When Y<sub>3</sub>GaS<sub>2</sub> (space group Immm) is calculated with DFT (r2SCAN), the calculated electronic band gap is 0.0 eV.

When the (110) surface of Ba3Pd2 (space group Pnnm) is calculated with DFT (r2SCAN), the WF is 2.3 eV.

When SrBe<sub>3</sub>O<sub>4</sub> (space group P-62c) is calculated with RPA on RPBE's orbitals, for r2SCAN's lowest face, the RPA surface energy is 0.99 J m⁻².

When the (100) surface of CaCu2O2 (space group I41/amd) is calculated with DFT (r2SCAN), the surface formation energy is 0.8 J m⁻².